Calculated properties

HfZrN2O (space group I4mm) by MACE-MPA-0 (machine-learned potential) => energy of mixing from Zr2N2O and Hf2N2O in the I4/mmm structure -8.072 meV/atom